{"compound": "HfCr6P4", "space_group": "P-6m2", "method": "r2SCAN meta-GGA", "ΔE_f [eV atom⁻¹]": -0.44}
{"compound": "Sr2Pt3Sb4", "space_group": "No. 115", "method": "r2SCAN meta-GGA", "ΔE_f [eV atom⁻¹]": -0.78}
{"compound": "Sr4Mg5La", "space_group": "No. 123", "method": "r2SCAN meta-GGA", "ΔE_f [eV atom⁻¹]": -0.06}
{"compound": "TiWO5", "space_group": "No. 8", "method": "GAM", "remark": "doubtful: it includes the strain energy of another functional's geometry", "ΔE_f [eV atom⁻¹]": -2.03}
{"compound": "LaCu2BiO2Se2", "space_group": "Cmm2", "method": "r2SCAN meta-GGA", "ΔE_f [eV atom⁻¹]": -1.51}
{"compound": "B3AlN2As2", "space_group": "Pm", "method": "PET-MAD-S 1.6 (machine-learned potential)", "ΔE_f [eV atom⁻¹]": -0.26}
{"compound": "Cu2PbSeS2", "space_group": "No. 9", "method": "HSE06 hybrid DFT", "ΔE_f [eV atom⁻¹]": -0.28}
{"compound": "PbGa2Se2Te2", "space_group": "No. 66", "method": "DFT (PBEsol)", "ΔE_f [eV atom⁻¹]": -0.42}
{"compound": "Sc5SnSe4", "space_group": "No. 87", "method": "PET-OMat-S (machine-learned potential)", "ΔE_f [eV atom⁻¹]": -1.39}
{"compound": "V3SSe5", "space_group": "No. 8", "method": "rev-vdW-DF2", "ΔE_f [eV atom⁻¹]": -0.77}
{"compound": "Co5Pt4", "space_group": "No. 139", "method": "MS-B86bl", "remark": "doubtful: it includes the strain energy of another functional's geometry", "ΔE_f [eV atom⁻¹]": -0.13}
{"compound": "Nb2V2Pt", "space_group": "No. 10", "method": "PET-MAD-S 1.6 (machine-learned potential)", "ΔE_f [eV atom⁻¹]": -0.20}
{"compound": "Ba2PtNiSb2", "space_group": "No. 187", "method": "r2SCAN meta-GGA", "ΔE_f [eV atom⁻¹]": -0.89}
{"compound": "Hf4NiPd7Zn4", "space_group": "No. 215", "method": "r2SCAN meta-GGA", "ΔE_f [eV atom⁻¹]": -0.63}
{"compound": "ScMnS3", "space_group": "Pnma", "method": "DFT (PBEsol)", "ΔE_f [eV atom⁻¹]": -1.23}
{"compound": "TaMoCo3Ni3", "space_group": "No. 38", "method": "PET-OMat-S (machine-learned potential)", "ΔE_f [eV atom⁻¹]": -0.18}
{"compound": "Ga2Al2N3P", "space_group": "No. 160", "method": "LAK", "remark": "doubtful: it includes the strain energy of another functional's geometry", "ΔE_f [eV atom⁻¹]": -0.78}
{"compound": "KLaI4", "space_group": "No. 123", "method": "PET-MAD-S 1.6 (machine-learned potential)", "ΔE_f [eV atom⁻¹]": -1.86}
{"compound": "Ba3Sr3Zn2CdGe3", "space_group": "Imm2", "method": "DFT (PBEsol)", "ΔE_f [eV atom⁻¹]": -0.41}
{"compound": "Zr2PtRu3Si4", "space_group": "P-4m2", "method": "r2SCAN meta-GGA", "ΔE_f [eV atom⁻¹]": -0.78}
{"compound": "V3Zn2", "space_group": "No. 139", "method": "PET-MAD-S 1.6 (machine-learned potential)", "ΔE_f [eV atom⁻¹]": -0.07}
{"compound": "Pt8Ge", "space_group": "I4/mmm", "method": "OFR2", "remark": "doubtful: it includes the strain energy of another functional's geometry", "ΔE_f [eV atom⁻¹]": -0.09}
{"compound": "LaAuS2", "space_group": "No. 7", "method": "optPBE-vdW", "ΔE_f [eV atom⁻¹]": -1.51}
{"compound": "MgZrO3", "space_group": "R-3c", "method": "HSE06 hybrid DFT", "ΔE_f [eV atom⁻¹]": -3.19}